{"compound": "BiCuOTe", "space_group": "P4/nmm", "system": "compare: mixture", "method": "PBE against the same mixture", "PBE decomposition energy E_d (compound minus competing-phase mixture) [meV atom⁻¹]": 26}
{"compound": "YO(OH)", "space_group": "Pmn21", "method": "DFT-r2SCAN", "theoretical direct band gap [eV]": 4.79}
{"compound": "NbBeSi", "space_group": "P4/nmm", "method": "DFT-PBE", "shear modulus [GPa]": 96, "E [GPa]": 242}
{"compound": "LiEuPSe₄", "space_group": "Ama2", "method": "r²SCAN+U, with Eu²⁺ and U = 5 eV", "position of the lowest unoccupied 4f level (r2SCAN+U) [eV]": 9.9, "highest filled 4f level in r2SCAN+U [eV]": -0.4}
{"compound": "Sr₂CrO₃", "space_group": "Cmcm", "method": "r²SCAN+U", "theoretical band gap [eV]": 1.97}
{"compound": "Na₅NiS₄", "space_group": "I4̄2m", "method": "r²SCAN+rVV10", "E_f [eV per atom]": -0.82}
{"compound": "K3Te2Se", "space_group": "P-62m", "method": "r²SCAN+rVV10", "bulk elastic modulus [GPa]": 17}
{"compound": "LiGa2IBr6", "space_group": "P21", "method": "r²SCAN+rVV10", "mean atomic volume [Å³/atom]": 33.9}
{"compound": "Sr₂MnScO₆", "space_group": "Fm3̄m", "method": "DFT-r2SCAN", "maximum local magnetic moment [μB]": 2.30, "μ_0M [T]": 0.34, "absolute value of the spin polarization at E_F [%]": 16, "energy of the lowest non-ferromagnetic order relative to the ferromagnetic state [meV per magnetic atom]": 25}
{"compound": "ordered Ga₀.₅Al₀.₅Se₀.₂₅S₀.₇₅", "space_group": "P3m1", "method": "r²SCAN+rVV10", "E_f [eV per atom]": -0.87}
{"compound": "LiInGeSe₄", "space_group": "I4̄", "method": "r²SCAN+rVV10", "E_f [eV per atom]": -0.71}
{"compound": "Ba₆Cr₂O₉", "space_group": "R32", "method": "DFT-r2SCAN", "E_f [eV per atom]": -2.58}